Computed values

[transition-state theory on ωB97M-V//r²SCAN+rVV10] a-SiO2 with a surface OH coverage of 4.1 per nm², tricarbonyl(1,3-cyclohexadiene)ruthenium adsorbed on a full inhibitor layer of bis(dimethylamino)dimethylsilane (bound by SiMe2(NMe2)2 + H* → SiC4H12N* + C2H7N; 2.1 per nm²), surface cell area 1.45 nm² (remark: not checked against measurements; one patch of a glass that a learned potential made; the slab has a lower form; with estimated vibrations): activation energy for molecular desorption from the Arrhenius equation at 250 °C = 0.70 eV, decadic logarithm of the molecular desorption rate constant in s⁻¹ at 150 °C = 9.7, decadic logarithm of the molecular desorption rate constant in s⁻¹ at 250 °C = 11.3, decadic logarithm of the molecular desorption rate constant in s⁻¹ at 350 °C = 12.4
[ωB97M-V/SMD//B3LYP-D4 with 12 explicit outer waters plus a DLPNO-CCSD(T) correction found without them] the aqueous half-reaction [Sn(OH)(H2O)5]³⁺ + 2 e⁻ ⇌ [Sn(OH)(H2O)3]⁺ + 2 H2O (remark: the method's mean absolute error on like measurements is 0.09 V): standard reduction potential vs. SHE = 0.15 V
[r2SCAN meta-GGA] antimony-doped germanium (Fd-3m) with a substitutional dopant concentration of 2.0×10²⁰ cm⁻³ (0.463 at.%), periodic charge-neutral doping, pristine r2SCAN lattice constants, SOC not included, using the L-valley conduction band edge (remark: not checked against measurements): Fermi level position above the conduction band edge of the undoped host in the rigid-band approximation (RBA) at the same electron count = 0.211 eV, g(E_F) of the undoped host in the rigid-band model at equal electron concentration = 1.6e+21 per eV per cm³
[optB88-vdW//rev-vdW-DF2] CH3 adsorbed on Ir(111), supercell area of 1.03 nm² (remark: at best metastable in rev-vdW-DF2; a forced packing, past saturation): mean adsorption energy per adsorbate at 13.6 per nm² (negative values mean binding) = -0.86 eV
[harmonic transition-state theory on rev-vdW-DF2] the reaction Ru(CH2C(CH)CH2)(CO)3* → Ru(CO)3* + CH2C(CH)CH2* on Ru(10-11) (remark: this method missed its lab check on barriers; only an estimate, as no saddle converged): log10 k_fwd (s⁻¹) at 200 °C = 8.2, log10 k_fwd (s⁻¹) at 300 °C = 9.0, log10 k_fwd (s⁻¹) at 400 °C = 9.6
[ωB97M-V/SMD//B3LYP-D4] the aqueous cleavage of the B-N bond of B(OH)2-NHB(NH2)2 (a cluster model of boron nitride) by water, 3 further explicit waters, in pure water, associative path (remark: this method missed its lab check): Δ‡G at 25 °C (greatest increase from the reactants or any preceding local minimum) = 90.8 kJ mol⁻¹, log10 of the per-bond transition state theory rate in s⁻¹ at 25 °C in pure H2O = -3.1
[ωB97M-V/C-PCM//B3LYP-D4] the aqueous cleavage of the Si-O bond of Si(OH)3-OTi(OH)3 (a cluster model of a silicate of Ti) by HF with H3O⁺, 3 further explicit waters, etchant at 1 mol/L, its parts already together, an alternative to the lowest path found, associative path (remark: this method missed its lab check; the metal has fewer neighbors than in many solids, so may react far more easily than its film; the metal may hold too few waters; forms with a further bridge, which can be much lower, were left out): Δ‡G at 25 °C (greatest increase from the reactants or any preceding local minimum) = 46.5 kJ mol⁻¹
[r²SCAN+rVV10] a free-standing (0001) film of 2 cation layers cut from wurtzite (P63mc) AlN, 2×2 cell, with 1 × (N³⁻ added on the positive face and N³⁻ taken off on the negative face) per 33 Å² cell, faces named by its polarization as cut (remark: not checked against measurements; unsure, as the film's gap is nearly or fully closed in r2SCAN+rVV10; the film left that phase as it relaxed, and what it became depends on the search; the phase may yet survive in DFT; rough, as the bare film leaves this phase): ΔE per added surface charge pair vs. the bare slab (ΔE < 0 is favorable) = 7.601 eV
[rev-vdW-DF2//r²SCAN+rVV10] HfF4(100) surface, reaction Hf* + 4 F* + 4 SiCl4(g) → Hf vacancy + HfCl4(g) + 4 SiFCl3(g) at a top Hf atom (originally bonded to 6 F), 1.52 nm² supercell (remark: r2SCAN+rVV10 missed its lab check on which materials etch): overall ΔE per removed atom = 1.61 eV
[r²SCAN+rVV10//rev-vdW-DF2] AlH3(N(CH3)3) adsorbed on Mo(110) (remark: the same calculation in rev-vdW-DF2 missed its lab check on binding energies; some starts fell apart, so it may be short-lived): harmonic Gibbs free energy of adsorption at 10 Pa and 200 °C = -2.62 eV, harmonic Gibbs free energy of adsorption at 10 Pa and 300 °C = -2.35 eV, harmonic Gibbs free energy of adsorption at 10 Pa and 400 °C = -2.09 eV
[PW6B95-D3(BJ)//ωB97X-D3(BJ)] bimolecular gas-phase exchange WCl6 + AlH(CH3)2 → WHCl5 + Al(CH3)2Cl (remark: not checked against measurements): activation enthalpy ΔH‡ at 298 K for the singlet pathway from isolated reactants = 9.3 kJ mol⁻¹
[HSE06 (relaxed in HSE06)] interstitial F in amorphous In-Ga-Zn oxide (In:Ga:Zn = 2:2:1), at a site where it rests at charge -1 as a fluoride ion, with F bonded to In at 2.13 Å, In at 2.14 Å, Fermi level at the conduction band minimum, against ½F2 (remark: a learned potential made the glass; not checked against measurements; one site in one model): E^f (q = -1) = -3.22 eV
[r2SCAN meta-GGA] alpha-Al, migration of the H interstitial, path: the lowest for long-range travel: activation barrier for hopping = 0.21 eV
[HSE06 hybrid DFT] Dy2O3 (space group Ia-3), Ti substitutional on Dy, at the 8a Wyckoff position, CN = 6 (O), d_avg = 2.28 Å, Δμ_i = 0 for all exchanged species, referenced to the pure elements (remark: a hybrid suits this metal reservoir poorly; the guest's 4f shell is frozen; not checked against measurements): formation energy (E_F = E_g/2) = 0.61 eV, thermodynamically stable charge state at E_F = E_VBM + E_g/2 = 1 e, charge-state +1 formation energy (E_F at the VB maximum) = -2.13 eV, charge-state 0 formation energy (E_F at the VB maximum) = 1.59 eV, charge-state -1 formation energy (E_F at the VB maximum) = 6.95 eV
[rev-vdW-DF2 on r²SCAN+rVV10 geometries] hydrogenated amorphous silicon carbonitride (SiCN:H) with 39% H (modelled as Si36N22C28H54), reaction Si-N + NH3 → Si-NH2 + H-N of one molecule with one Si-N bond, at one 1.72 Å bond picked as typical, with the attacked Si bonded to 3 N and 1 C, and the leaving N to 1 H and 2 Si at angles of 118° and 128° to the bond (remark: not checked against measurements; the glass is a bond-switching model): initial-state energy (molecule next to the bond) referenced to the free gas and the bare glass = 0.41 eV
[rev-vdW-DF2] ML BN/ML Ga2Se3 vdW heterostructure (Ga2Se3 in the polar α-In2Se3 phase), √7×√7 on √3×√3 cells, rotated by 11°, the polar layer strained to fit, the polar layer's dipole away from BN, which lies on its sixfold side (remark: not checked against measurements): VBM energy with the top-side vacuum level set to zero = -5.996 eV, CBM vs. vacuum (top surface) = -5.134 eV
[HSE06 ΔSCF on r²SCAN+rVV10 geometries] amorphous InGaZnO4 with 6.9 OH per nm², C atom (in a molecule with no bond to the surface; bonded to 3 H and Si; one of 3 alike) of intact adsorbed SiMe3(NMe2), coverage 0.86 per nm² (remark: not checked against measurements; one small patch, and a learned potential made the glass; the surface is metastable, as it has a lower form): C 1s core-level shift relative to C bonded to 3 H and one Si in gas-phase SiMe3(NMe2) = -1.07 eV
[HSE06 + one-dimensional multiphonon theory] CuAu-I ordered InGaAs2 (space group P-4m2), In on As's site, net spin 1 μB at charge +1 and 0 μB at charge 0 (remark: such values missed their lab check badly, and real capture can be far faster): hole capture cross section by direct multiphonon emission at 300 K for the defect in charge state 0 = 2.6e-14 cm², hole capture cross section by direct multiphonon emission at 150 K for the defect in charge state 0 = 5.1e-14 cm², hole capture cross section by direct multiphonon emission at 450 K for the defect in charge state 0 = 1.8e-14 cm², direct multiphonon hole capture coefficient at 300 K for the defect in charge state 0 = 4.6e-07 cm³/s, thermal activation energy of σ_p near 300 K, hole capture by the defect in charge state 0 = -0.03 eV
[PBEsol ΔSCF on r²SCAN+rVV10 geometries] bare RuAl(110), O atom (in Cl2MoO2; bonded to Mo, and to Al and 2 Ru of the surface) of reacted MoO2Cl2 (split into Cl2MoO (on Al and Ru) and O (on Al and Ru)), coverage 1.00 per nm² (remark: not checked against measurements; other products may be lower): BE(O 1s) + Φ(adsorbate-free surface) − BE(O 1s, O bonded to Mo in MoO2Cl2 gas) = -3.29 eV
[LAK on r²SCAN geometries] amorphous GaZnO_x (Ga/Zn = 5/1), Zn atom (neighbours O at 1.97, 1.97, 2.01 and 2.13 Å; H at 1.83 Å; nearest metal Ga at 2.85 Å; 1.83 Å from the defect) at interstitial H (charge 0; as H on metal; nearest metals Zn at 1.8 Å, Zn at 2.3 Å, Ga at 2.5 Å, Ga at 2.9 Å and Ga at 3.1 Å) (remark: a learned potential made the glass; the isotropic part lacks core polarization; this form is never the stable one in HSE06): isotropic ⁶⁷Zn hyperfine coupling constant = -37.6 MHz, principal value of A(⁶⁷Zn) with the smallest magnitude = -22.3 MHz, principal ⁶⁷Zn HFCC (middle in magnitude) = -41.4 MHz, zinc-67 principal hyperfine parameter A of largest magnitude = -49.0 MHz
[CCSD(T)//ωB97X-D3(BJ)] gas-phase dissociative electron attachment e⁻ + InMe2(NH3) → InMe2⁻ + NH3 (remark: not checked against measurements): thermochemical reaction threshold ΔE(0 K) = -0.81 eV
[ωB97M-V//ωB97X-D3(BJ)] gas-phase dissociation YMe2⁺ → YMe + CH3⁺ (remark: not checked against measurements): D(0 K) = 6.38 eV
[scalar-relativistic r²SCAN] isolated system of one neutral palladium atom and one neutral tellurium atom, lowest state identified, spin-unrestricted SCF: S² expectation value at an internuclear distance of 0.8 Å = 0.00, S² expectation value at an internuclear distance of 0.9 Å = 0.00, S² expectation value at an internuclear distance of 1 Å = 0.00, S² expectation value at an internuclear distance of 1.1 Å = 0.00, S² expectation value at an internuclear distance of 1.2 Å = 0.00, S² expectation value at an internuclear distance of 1.3 Å = 2.01
[RPBE//rev-vdW-DF2] CH2OH* dissociation to HCHO* + H* on the NiSi(111) surface exposing both Ni and Si (remark: not checked against measurements): reaction energy with each species adsorbed separately = -1.00 eV
[RPBE] diffusion of the Si vacancy along the Σ3 (111)[1-10] symmetric tilt grain boundary in fluorite NiSi2 (remark: not checked against measurements): defect formation energy at the boundary minus that of the same defect in bulk NiSi2 = 0.62 eV
[r2SCAN meta-GGA] H at an interstitial site in amorphous In-Ga-Zn oxide (In:Ga:Zn = 5:1:6 at. ratio), site-averaged (remark: a learned potential made the glass; not checked against measurements; the RPA puts such levels lower in energy): +1/-1 charge-state transition level measured downward from the CBM (non-hydride configurations excluded at -1) = -1.20 eV
[r²SCAN+rVV10//rev-vdW-DF2] step RuO(OH)* + H* → RuO* + H2O* on the Ru/Si-terminated (110) facet of RuSi in the CsCl structure (remark: the same calculation in rev-vdW-DF2 missed its lab check; the saddle is only one stage's, and another may be higher; the barrier may be too low, as DFT didn't follow the whole path; DFT didn't follow the whole path): barrier height from the separately adsorbed reactants = 1.40 eV
[B3LYP-D4/C-PCM] second transition state in the aqueous cleavage of the Si-F bond of SiH(SiH3)2-F (a cluster model of silicon after a halogen's etch) by acid hydrolysis with H3O⁺, 3 further explicit waters, etchant at 1 mol/L, associative path; at this point: Si-F breaks and 2 H transfers: Si–F_LG distance (LG: leaving group) = 2.307 Å, modulus of the imaginary frequency ω_i = 156 1/cm
[r²SCAN-D4//ωB97X-D3(BJ)] gas-phase dissociative ionization e⁻ + SnH2(py) → SnH2 + pyridine⁺ + 2 e⁻, py: pyridine (remark: not checked against measurements): thermochemical reaction threshold ΔE(0 K) = 9.83 eV
[r2SCAN meta-GGA] O vacancy with 2 Al in place of Zr and Hf beside it near the interface of orthorhombic Hf0.5Zr0.5O2(100) on amorphous SiO2, 0.7 Å beyond interface 1, inside orthorhombic Hf0.5Zr0.5O2 (remark: one site in one model; shallow levels aren't counted): stable charge across the gap of orthorhombic Hf0.5Zr0.5O2 = 0.00 e
[ωB97M-V//ωB97X-D3(BJ)] gaseous TaF5(CO), name: carbonylpentafluorotantalum (remark: not checked against measurements): adiabatic ionisation energy to the rearranged cation = 11.52 eV, E(neutral) − E(anion) with both at the neutral equilibrium geometry = 0.47 eV, adiabatic electron affinity EA_ad = 1.71 eV, vertical electron detachment energy of the anion = 2.87 eV
[ωB97M-V//ωB97X-D3(BJ)] gas-phase dissociation GeH2MeCl⁺ → GeH2Me + Cl⁺ (remark: not checked against measurements): D(0 K) = 7.04 eV